First-principles data

Crystal; Symmetry; Case; Functional; Remark; Substitution energy [eV]
Zr4S5SeTe2; Pm; Br substituting for S (site 5 of 5), 1 in 15; r²SCAN+D3(BJ); -; 0.19
hexagonal Hf₂Zr₃Sb₃; P6₃/mcm; tantalum dopant on a hafnium site (Ta_Hf), site fraction 1/8; PET-OMAD-S (machine-learned potential); -; 0.85
Ag4SSe; P4mm; Zn substituting for Ag, 1 in 16; PBEsol; -; 0.43
orthorhombic Ca₃MgO₄; Pmmm; lithium dopant on a magnesium site (Li_Mg), site fraction 1/4; SevenNet-0 (machine-learned potential); doubtful; 2.13
Bi3InSe6; Cm; Si substituting for Bi (site 2 of 3), 1 in 9; r²SCAN+D3(BJ); -; 1.03
hexagonal HfNb₂N₃; P6̄m2; hydrogen dopant on a nitrogen site (H_N) (site 1 of 3), site fraction 1/24; HSE06; -; 3.02
tetragonal Pt₂AgSe₄; I4₁/amd; antimony dopant on a platinum site (Sb_Pt), site fraction 1/8; r²SCAN+SOC; doubtful: it includes the strain energy of another functional's geometry; 0.93
orthorhombic W₂TiMoS₈; Pmm2; oxygen dopant on a sulfur site (O_S) (next to 2 Mo and 1 W), site fraction 1/32; r²SCAN+D3(BJ); -; -0.98
CaAu10Ag2; P-1; Zn substituting for Ag, 1 in 4; r2SCAN; -; -0.61
V3Co; Pm-3n; As substituting for Co, 1 in 8; optB88-vdW; doubtful: it includes the strain energy of another functional's geometry; -0.38
SrCa8Mg4; C2/m; Ta substituting for Ca (14-fold site), 1 in 16; PBEsol; -; 3.59
monoclinic YInAl₄N₆; Cm; scandium dopant on an aluminum site (Sc_Al) (site 1 of 2), site fraction 1/12; r2SCAN; doubtful; 0.07